Simulation summary

r2SCAN run on ordered W0.5Mo0.5 (space group Cmmm), +2.4% biaxial strain parallel to (100) (remark: without LO-TO splitting) finished: highest Γ-point phonon frequency = 221 cm-1
PET-OMAD-S (machine-learned potential) run on Ta4GeC3 (space group P-43m), uniaxially strained by +0.5% along [001] (remark: without LO-TO splitting) finished: highest Γ-point phonon frequency = 681 cm-1